Relaxed structures from a DFT study of interstitial N at the threading screw (c-type) dislocation in GaN (P63mc)

They can include metastable forms and reference structures, such as a clean host or a free molecule. Learned potentials proposed many of the starting structures, and made any amorphous part.

The defect in the dipole's cell (Ga336N337, net moment 1 μB), relaxed in r2SCAN:
673
Lattice="17.5781 -19.2567 2.5678 20.6375 19.2567 -2.5087 0 0 10.3674" pbc="T T T"
N 15.371 13.32 -1.384
N 16.96 10.547 -1.336
N 23.312 10.559 -1.303
N 24.899 13.32 -1.288
N 20.136 10.556 -1.241
N 18.543 13.32 -1.18
N 21.724 13.321 -1.155
N 23.301 16.086 -0.982
Ga 13.747 8.709 -0.918
Ga 26.524 8.714 -0.889
N 20.125 16.081 -0.933
Ga 15.341 11.467 -0.798
Ga 15.339 5.958 -0.661
Ga 24.916 5.983 -0.684
Ga 16.936 8.713 -0.684
Ga 23.328 8.723 -0.669
Ga 24.928 11.466 -0.73
Ga 20.132 8.72 -0.599
Ga 18.534 11.464 -0.615
Ga 21.732 11.467 -0.594
Ga 16.933 14.217 -0.561
Ga 18.534 5.97 -0.513
Ga 21.726 5.979 -0.519
Ga 20.131 14.21 -0.45
Ga 23.327 14.214 -0.503
Ga 23.307 3.243 -0.362
Ga 16.942 3.219 -0.332
Ga 20.128 3.23 -0.288
N 4.261 3.242 -0.246
Ga 18.532 16.955 -0.221
Ga 21.717 16.959 -0.213
Ga 12.192 0.463 0.019
Ga 15.371 0.469 -0.012
Ga 18.543 0.473 -0.004
Ga 21.697 0.485 -0.004
N 32.814 3.189 0.043
N 7.502 3.233 0.059
N 9.265 0.389 0.234
Ga 2.648 2.287 0.24
Ga 23.353 -2.268 0.36
Ga 5.838 2.286 0.356
Ga 34.476 2.264 0.418
Ga 13.816 -2.286 0.479
N 31.227 5.938 0.491
N 9.056 5.957 0.5
Ga 26.523 -2.234 0.578
Ga 31.252 2.215 0.742
N 29.577 3.149 0.67
N 10.621 8.715 0.693
N 29.656 8.713 0.74
Ga 24.961 -5.024 0.768
N 8.947 -3.154 0.778
N 10.74 3.22 0.806
N 7.431 -5.936 0.922
Ga 12.238 -5.029 0.908
Ga 10.631 -2.248 0.938
Ga 9.055 2.387 0.872
Ga 7.4 5.035 0.872
Ga 32.878 5.007 0.87
N 28.067 5.938 0.928
N 12.221 5.954 0.97
N 13.79 8.712 1.038
Ga 10.648 -7.781 1.144
Ga 26.56 -7.785 1.075
Ga 8.989 7.786 1.147
N 26.489 8.716 1.067
Ga 28.12 -5.015 1.178
N 31.355 -3.135 1.159
N 15.383 11.465 1.156
N 24.902 11.486 1.225
N 5.819 -3.173 1.32
N 26.502 3.14 1.335
Ga 29.705 4.979 1.324
N 15.367 5.931 1.296
N 24.905 5.941 1.271
N 16.959 8.701 1.271
N 23.315 8.714 1.285
N 18.551 11.471 1.339
Ga 29.735 -7.779 1.443
Ga 9.062 -4.993 1.364
N 13.794 3.144 1.436
Ga 10.584 5.03 1.389
N 18.544 5.942 1.442
N 21.723 5.949 1.435
N 20.135 8.71 1.355
N 21.727 11.477 1.359
N 16.974 14.236 1.393
Ga 7.478 -7.783 1.5
N 34.519 -3.161 1.542
Ga 29.651 -2.309 1.52
N 27.82 0.221 1.513
Ga 12.163 7.796 1.534
Ga 28.116 7.778 1.545
N 20.14 14.235 1.503
N 23.313 14.246 1.452
N 16.96 3.173 1.625
N 23.313 3.183 1.594
Ga 13.752 10.551 1.646
Ga 31.319 -5.019 1.686
N 7.169 -0.378 1.665
N 29.076 -0.403 1.695
N 20.136 3.185 1.668
Ga 26.525 10.55 1.716
N 18.555 16.995 1.734
N 21.722 16.998 1.742
Ga 5.879 -5.04 1.788
N 4.18 -0.397 1.812
Ga 28.132 2.159 1.841
Ga 26.532 5.022 1.808
Ga 15.343 7.792 1.838
Ga 24.932 7.796 1.843
Ga 15.356 13.282 1.846
Ga 7.401 -2.259 1.892
N 1.055 -0.415 1.865
N 33.001 -0.356 1.902
N 36.131 -0.415 1.942
N 15.398 0.399 1.943
N 24.872 0.404 1.915
Ga 13.748 5.034 1.866
Ga 16.943 10.541 1.893
Ga 23.335 10.552 1.927
Ga 24.932 13.308 1.94
N 12.244 0.293 1.974
N 18.56 0.422 1.951
N 21.721 0.428 1.952
Ga 18.539 7.798 1.994
Ga 21.735 7.804 1.997
Ga 20.138 10.549 1.989
Ga 18.541 13.292 2.048
Ga 12.226 2.222 2.052
Ga 16.943 5.048 2.093
Ga 23.332 5.056 2.071
Ga 21.736 13.297 2.074
Ga 4.258 -2.286 2.194
N 20.185 -2.328 2.25
Ga 32.913 -2.265 2.181
N 2.64 2.349 2.196
Ga 24.922 2.306 2.248
Ga 20.137 5.056 2.155
Ga 23.331 16.05 2.245
N 15.415 -16.029 2.329
N 18.626 -16.022 2.262
N 17.001 -2.337 2.272
N 23.378 -2.334 2.32
Ga 8.809 0.344 2.308
Ga 15.372 2.292 2.313
N 5.818 2.378 2.305
Ga 20.136 16.038 2.294
N 13.827 -2.362 2.431
N 29.857 0.403 2.359
Ga 18.549 2.304 2.388
Ga 21.733 2.311 2.38
N 34.502 2.356 2.379
N 17.013 -13.289 2.514
N 20.222 -13.284 2.515
N 18.603 -5.074 2.479
N 21.798 -5.071 2.524
N 18.612 -10.55 2.609
N 17.008 -7.816 2.63
N 20.209 -7.811 2.613
N 15.41 -5.084 2.582
N 26.59 -2.374 2.567
Ga 2.626 0.46 2.599
Ga 5.729 0.472 2.588
N 13.799 -13.298 2.672
N 23.433 -13.286 2.692
N 15.406 -10.556 2.691
N 21.818 -10.548 2.683
N 23.408 -7.808 2.749
N 24.992 -5.071 2.723
Ga 13.835 -0.46 2.75
Ga 16.985 -0.453 2.693
Ga 26.399 -0.483 2.731
Ga 20.146 -0.447 2.691
Ga 23.297 -0.442 2.703
Ga 34.586 0.455 2.723
Ga 37.704 0.455 2.686
N 31.363 2.519 2.711
Ga 17.034 -16.974 2.819
N 13.808 -7.824 2.798
N 8.971 2.271 2.828
N 7.43 5.063 2.826
N 32.889 5.133 2.823
N 12.198 -10.552 2.919
N 25.02 -10.545 2.913
N 12.226 -5.097 2.86
N 10.675 -2.425 2.898
Ga 31.672 0.649 2.856
N 26.604 -7.786 3.031
Ga 18.598 -3.204 2.97
Ga 21.776 -3.198 3.001
Ga 4.219 3.214 2.981
Ga 15.43 -14.226 3.143
Ga 18.619 -14.221 3.069
N 10.607 -7.783 3.101
N 28.201 -5.025 3.14
Ga 15.432 -3.214 3.063
Ga 10.715 -0.539 3.108
N 9.035 7.773 3.105
Ga 21.803 -14.219 3.15
Ga 17.021 -11.471 3.245
Ga 20.206 -11.466 3.243
Ga 17.019 -5.964 3.201
Ga 20.196 -5.956 3.176
Ga 24.961 -3.195 3.166
Ga 15.429 -8.723 3.345
Ga 18.611 -8.714 3.257
Ga 21.793 -8.71 3.32
Ga 23.375 -5.953 3.302
N 9.008 -5 3.325
Ga 7.386 3.182 3.272
Ga 32.975 3.28 3.281
N 29.646 5.015 3.282
Ga 13.831 -11.474 3.398
Ga 23.389 -11.464 3.401
N 29.783 -7.778 3.4
Ga 13.847 -5.981 3.384
Ga 12.296 -3.247 3.363
N 10.63 4.976 3.351
Ga 24.976 -8.705 3.533
N 7.434 -7.767 3.457
N 29.918 -2.349 3.464
N 12.205 7.761 3.493
N 28.072 7.778 3.502
Ga 12.236 -8.717 3.575
Ga 26.555 -5.936 3.597
N 31.402 -5.04 3.638
N 13.789 10.539 3.602
Ga 10.649 -11.489 3.69
Ga 10.652 -5.945 3.728
N 5.847 -4.989 3.746
Ga 28.195 -3.184 3.703
Ga 8.984 5.931 3.725
Ga 31.298 5.938 3.712
N 26.489 10.552 3.672
N 27.967 2.236 3.778
N 13.794 4.992 3.824
N 26.464 5.033 3.761
N 15.374 7.772 3.793
N 24.896 7.794 3.798
N 16.961 10.545 3.847
N 15.374 13.316 3.799
Ga 9.062 -8.712 3.904
Ga 28.15 -8.702 3.865
N 7.431 -2.176 3.851
Ga 29.677 3.171 3.859
N 18.548 7.786 3.948
N 21.722 7.794 3.95
Ga 10.574 8.707 3.92
N 20.137 10.555 3.942
N 23.313 10.557 3.881
N 24.898 13.32 3.896
Ga 29.742 -5.948 4.03
Ga 9.079 -3.174 3.982
N 12.241 2.179 3.997
Ga 10.566 3.142 3.999
N 16.962 5.017 4.048
N 23.301 5.036 4.025
Ga 29.703 8.707 3.965
N 18.545 13.318 4.003
N 21.724 13.321 4.029
Ga 7.479 -5.942 4.149
N 32.988 -2.242 4.133
N 20.133 5.03 4.108
N 4.261 -2.238 4.15
N 24.864 2.273 4.201
Ga 12.154 5.939 4.197
Ga 28.116 5.949 4.155
N 23.299 16.087 4.202
Ga 29.878 -0.576 4.264
N 15.376 2.25 4.267
N 18.548 2.267 4.343
N 21.716 2.275 4.334
Ga 13.748 8.708 4.266
Ga 26.525 8.713 4.294
N 20.122 16.082 4.25
Ga 31.364 -3.252 4.397
Ga 15.342 11.465 4.385
Ga 5.901 -3.184 4.545
N 5.858 0.534 4.521
Ga 26.504 3.239 4.532
Ga 15.341 5.957 4.523
Ga 24.923 5.977 4.497
Ga 16.938 8.711 4.5
Ga 23.33 8.721 4.514
Ga 24.928 11.466 4.453
N 16.963 -0.491 4.648
N 20.138 -0.484 4.644
N 2.663 0.501 4.551
N 37.705 0.494 4.64
Ga 20.134 8.718 4.584
Ga 18.535 11.463 4.569
Ga 21.733 11.466 4.589
Ga 16.935 14.212 4.622
N 13.769 -0.51 4.705
N 23.289 -0.487 4.655
N 26.389 -0.491 4.684
N 34.551 0.493 4.679
Ga 13.739 3.205 4.659
Ga 18.536 5.968 4.67
Ga 21.73 5.976 4.664
Ga 20.131 14.21 4.733
Ga 23.326 14.215 4.68
N 17.04 -16.916 4.776
Ga 34.525 -3.223 4.762
N 31.439 0.488 4.775
Ga 23.318 3.238 4.821
N 18.586 -3.229 4.925
Ga 7.512 -0.408 4.904
Ga 27.995 0.507 4.872
N 4.263 3.242 4.938
Ga 16.945 3.218 4.852
Ga 20.134 3.227 4.896
N 18.621 -14.172 5.023
N 15.383 -3.235 5.019
N 21.787 -3.227 4.957
Ga 4.272 -0.454 5.047
Ga 18.526 16.953 4.965
Ga 21.714 16.96 4.972
N 15.429 -14.17 5.098
N 21.813 -14.165 5.104
N 20.203 -5.966 5.13
N 24.994 -3.231 5.127
Ga 1.082 -0.466 5.098
N 10.464 -0.408 5.088
Ga 24.853 0.513 5.139
N 17.015 -11.437 5.198
N 20.215 -11.437 5.195
N 18.609 -8.702 5.21
N 17 -5.967 5.155
Ga 32.982 -0.502 5.17
Ga 36.13 -0.476 5.178
Ga 12.194 0.463 5.203
Ga 15.374 0.469 5.172
Ga 18.551 0.473 5.18
Ga 21.717 0.482 5.181
N 7.503 3.233 5.243
N 32.869 3.245 5.237
N 15.407 -8.699 5.298
N 21.813 -8.705 5.274
N 13.791 -5.967 5.34
N 23.409 -5.968 5.258
N 12.162 -3.211 5.327
N 13.819 -11.423 5.351
N 23.416 -11.446 5.355
N 9.265 0.389 5.418
Ga 2.651 2.287 5.425
Ga 18.629 -16.046 5.491
N 12.198 -8.706 5.531
N 25.017 -8.713 5.489
Ga 16.995 -2.284 5.501
Ga 20.179 -2.28 5.478
Ga 23.363 -2.268 5.547
Ga 5.839 2.286 5.54
Ga 15.465 -16.046 5.556
N 10.611 -11.469 5.647
N 26.618 -5.95 5.555
Ga 34.5 2.274 5.608
Ga 17.033 -13.294 5.744
Ga 20.208 -13.293 5.745
N 10.588 -5.943 5.687
Ga 18.603 -5.035 5.709
N 28.263 -3.166 5.653
Ga 13.817 -2.285 5.662
N 9.056 5.956 5.684
N 31.242 5.955 5.673
Ga 18.615 -10.541 5.84
N 28.2 -8.719 5.822
Ga 20.202 -7.787 5.844
Ga 15.419 -5.04 5.812
Ga 21.787 -5.031 5.753
Ga 26.549 -2.273 5.762
N 29.606 3.188 5.822
Ga 13.866 -13.27 5.901
Ga 23.386 -13.298 5.918
Ga 15.436 -10.536 5.922
Ga 21.797 -10.542 5.913
N 9.02 -8.71 5.861
Ga 17.019 -7.788 5.861
Ga 31.308 2.271 5.872
N 10.62 8.712 5.876
N 29.658 8.718 5.923
Ga 13.83 -7.794 6.028
Ga 23.386 -7.788 5.979
N 29.792 -5.945 5.986
Ga 24.966 -5.025 5.957
N 8.947 -3.153 5.961
N 10.741 3.219 5.99
Ga 12.24 -10.549 6.145
Ga 24.982 -10.549 6.141
N 7.43 -5.935 6.105
Ga 12.239 -5.028 6.091
Ga 10.631 -2.248 6.122
Ga 9.056 2.386 6.056
Ga 7.4 5.035 6.056
Ga 32.896 5.034 6.065
N 28.072 5.947 6.113
N 12.221 5.953 6.153
N 13.791 8.708 6.221
Ga 10.648 -7.779 6.327
Ga 26.566 -7.778 6.257
N 31.368 -3.146 6.342
Ga 8.988 7.784 6.331
N 26.489 8.719 6.25
N 15.387 11.456 6.34
Ga 28.147 -4.996 6.358
N 24.902 11.488 6.409
Ga 9.062 -4.992 6.548
N 5.818 -3.172 6.504
N 26.487 3.168 6.489
Ga 29.72 5 6.5
N 15.368 5.929 6.48
N 24.901 5.949 6.452
N 16.96 8.697 6.454
N 20.136 8.709 6.538
N 23.314 8.716 6.468
N 18.552 11.469 6.523
N 21.727 11.477 6.543
Ga 29.738 -7.78 6.627
N 13.796 3.143 6.62
Ga 10.584 5.029 6.573
N 18.545 5.94 6.625
N 21.724 5.948 6.619
N 16.977 14.23 6.576
N 23.313 14.247 6.635
Ga 7.478 -7.782 6.683
N 34.522 -3.165 6.72
Ga 29.722 -2.188 6.735
Ga 12.163 7.794 6.718
Ga 28.117 7.785 6.728
N 20.141 14.235 6.687
N 7.167 -0.377 6.849
N 16.963 3.171 6.809
N 23.322 3.182 6.779
Ga 13.754 10.546 6.829
Ga 31.32 -5.019 6.868
N 28.224 0.358 6.878
N 20.141 3.183 6.852
Ga 26.525 10.553 6.9
N 18.554 16.991 6.919
N 21.721 16.998 6.926
Ga 5.879 -5.04 6.972
N 4.175 -0.396 6.997
Ga 28.131 2.301 6.984
Ga 13.749 5.033 7.05
Ga 26.527 5.043 6.986
Ga 15.344 7.79 7.022
Ga 24.93 7.802 7.027
Ga 15.362 13.271 7.028
Ga 7.4 -2.258 7.076
N 1.041 -0.414 7.052
N 32.911 -0.385 7.124
N 36.092 -0.415 7.133
N 15.402 0.398 7.127
N 18.57 0.422 7.135
N 21.748 0.426 7.136
N 24.931 0.416 7.088
Ga 16.946 10.536 7.077
Ga 23.335 10.554 7.11
Ga 24.932 13.309 7.124
N 29.52 -0.27 7.209
N 12.245 0.293 7.158
Ga 12.227 2.222 7.236
Ga 18.54 7.796 7.178
Ga 21.736 7.804 7.18
Ga 20.139 10.548 7.173
Ga 18.543 13.289 7.232
Ga 16.944 5.047 7.277
Ga 20.138 5.054 7.338
Ga 23.333 5.057 7.255
Ga 21.737 13.298 7.258
N 18.633 -16.02 7.446
Ga 4.256 -2.285 7.378
N 20.193 -2.327 7.433
Ga 32.908 -2.302 7.371
N 2.634 2.349 7.38
Ga 24.934 2.313 7.44
Ga 23.33 16.051 7.429
N 15.432 -16.02 7.513
N 17.005 -2.337 7.455
N 23.395 -2.328 7.505
Ga 8.807 0.344 7.493
Ga 15.373 2.291 7.497
N 5.815 2.378 7.489
Ga 20.136 16.039 7.478
N 13.829 -2.362 7.614
Ga 18.553 2.303 7.572
Ga 21.739 2.31 7.563
N 34.467 2.338 7.565
N 17.019 -13.284 7.698
N 20.224 -13.282 7.699
N 18.605 -5.072 7.663
N 21.801 -5.067 7.707
N 26.629 -2.386 7.729
N 18.615 -10.547 7.793
N 17.01 -7.812 7.814
N 20.211 -7.808 7.797
N 15.412 -5.082 7.765
Ga 26.511 -0.469 7.833
Ga 2.617 0.46 7.783
Ga 5.726 0.472 7.772
N 13.814 -13.279 7.858
N 23.433 -13.286 7.875
N 15.412 -10.548 7.876
N 21.819 -10.546 7.867
N 23.409 -7.805 7.933
N 24.996 -5.061 7.911
Ga 13.837 -0.46 7.933
Ga 16.991 -0.453 7.876
Ga 20.16 -0.446 7.873
Ga 23.338 -0.436 7.889
Ga 34.515 0.443 7.914
Ga 31.377 0.531 7.913
Ga 37.679 0.452 7.871
N 31.252 2.407 7.858
Ga 17.044 -16.972 8.006
N 13.81 -7.82 7.981
N 12.227 -5.096 8.044
N 8.97 2.272 8.012
N 7.428 5.063 8.009
N 32.859 5.071 8.019
N 12.203 -10.544 8.102
N 25.018 -10.548 8.096
N 10.676 -2.424 8.081
N 26.6 -7.797 8.212
Ga 15.434 -3.212 8.246
Ga 18.603 -3.202 8.154
Ga 21.785 -3.193 8.184
Ga 4.215 3.213 8.165
Ga 15.437 -14.22 8.328
Ga 18.622 -14.219 8.254
Ga 21.804 -14.219 8.334
N 10.608 -7.78 8.285
N 28.196 -5.065 8.315
Ga 10.715 -0.538 8.291
N 9.034 7.772 8.289
Ga 17.024 -11.468 8.429
Ga 20.207 -11.465 8.427
Ga 18.613 -8.712 8.441
Ga 17.021 -5.961 8.385
Ga 20.199 -5.953 8.36
Ga 24.979 -3.176 8.352
Ga 15.431 -8.719 8.53
Ga 21.794 -8.708 8.504
Ga 23.378 -5.947 8.485
N 9.009 -4.998 8.509
Ga 12.297 -3.245 8.547
Ga 7.384 3.182 8.455
Ga 32.889 3.191 8.451
N 10.629 4.976 8.534
N 29.639 5.008 8.467
Ga 13.837 -11.464 8.584
Ga 23.388 -11.466 8.585
N 7.434 -7.765 8.641
N 29.784 -7.789 8.584
Ga 13.848 -5.979 8.567
Ga 24.973 -8.71 8.716
N 29.906 -2.453 8.689
N 12.204 7.761 8.676
N 28.07 7.78 8.686
Ga 12.238 -8.712 8.758
Ga 26.548 -5.951 8.777
N 31.408 -5.067 8.821
N 13.788 10.541 8.786
Ga 10.653 -11.478 8.873
Ga 10.653 -5.943 8.912
N 5.847 -4.988 8.93
Ga 28.173 -3.237 8.869
N 27.934 2.297 8.934
N 26.453 5.042 8.943
Ga 8.983 5.931 8.908
Ga 31.29 5.929 8.9
N 26.489 10.552 8.856
Ga 28.149 -8.707 9.048
N 7.431 -2.176 9.035
N 13.793 4.992 9.007
N 15.373 7.773 8.977
N 24.893 7.799 8.982
Ga 9.063 -8.708 9.088
Ga 29.643 3.183 9.086
N 18.547 7.787 9.131
N 21.72 7.797 9.133
Ga 10.573 8.707 9.104
Ga 29.744 -5.959 9.214
Ga 9.079 -3.173 9.166
N 12.239 2.179 9.181
Ga 10.565 3.142 9.182
N 16.96 5.018 9.231
N 23.296 5.04 9.208
Ga 29.703 8.705 9.15
Ga 7.479 -5.941 9.332
N 32.988 -2.272 9.318
N 4.261 -2.237 9.334
Ga 29.68 -0.659 9.32
N 20.13 5.032 9.291
Ga 28.109 5.952 9.34
N 24.856 2.281 9.393
Ga 12.153 5.939 9.38
N 15.374 2.25 9.451
N 18.544 2.268 9.526
N 21.708 2.277 9.516
Ga 31.376 -3.284 9.589
Ga 5.901 -3.184 9.729
N 2.659 0.5 9.735
N 5.857 0.535 9.704
N 16.958 -0.492 9.83
N 20.125 -0.486 9.825
N 23.256 -0.487 9.837
N 26.277 -0.529 9.753
N 37.692 0.491 9.822
Ga 13.737 3.205 9.842
Ga 26.484 3.263 9.75
N 13.767 -0.511 9.889
N 31.287 0.373 9.88
Ga 27.849 0.54 9.912
N 34.514 0.482 9.859
N 17.025 -16.919 9.961
Ga 34.527 -3.229 9.951
N 18.582 -3.231 10.108
N 21.779 -3.23 10.139
Ga 7.511 -0.407 10.088
N 18.615 -14.175 10.207
N 15.381 -3.237 10.203
Ga 4.27 -0.453 10.23
N 15.417 -14.182 10.283
N 21.81 -14.167 10.287
N 16.997 -5.971 10.339
N 20.2 -5.968 10.314
N 24.985 -3.228 10.311
Ga 1.074 -0.464 10.279
Ga 32.906 -0.497 10.294
N 10.463 -0.408 10.271
Ga 24.822 0.504 10.317
N 17.011 -11.443 10.382
N 20.212 -11.439 10.379
N 18.607 -8.705 10.394
N 23.404 -5.969 10.441
Ga 36.108 -0.476 10.353
N 13.809 -11.446 10.539
N 23.414 -11.447 10.539
N 15.403 -8.708 10.483
N 21.811 -8.706 10.457
N 13.79 -5.97 10.524
N 12.161 -3.212 10.51
Ga 15.437 -16.059 10.741
Ga 18.619 -16.05 10.675
N 12.197 -8.712 10.715
N 25.012 -8.717 10.673
N 26.603 -5.964 10.736
Ga 16.993 -2.285 10.684
Ga 20.174 -2.28 10.66
N 10.609 -11.478 10.831
N 28.199 -3.2 10.828
Ga 17.023 -13.302 10.928
Ga 20.204 -13.295 10.928
N 10.588 -5.945 10.871
Ga 18.6 -5.037 10.893
Ga 21.783 -5.033 10.936
Ga 18.611 -10.545 11.024
N 9.02 -8.712 11.044
N 28.197 -8.719 11.006
Ga 17.015 -7.793 11.045
Ga 20.2 -7.789 11.028
Ga 15.418 -5.042 10.996
Ga 13.843 -13.304 11.084
Ga 23.383 -13.3 11.102
Ga 15.427 -10.549 11.106
Ga 21.795 -10.543 11.096
Ga 13.829 -7.798 11.212
Ga 23.384 -7.789 11.162
N 29.783 -5.94 11.173
Ga 12.238 -10.555 11.33
Ga 24.979 -10.552 11.325
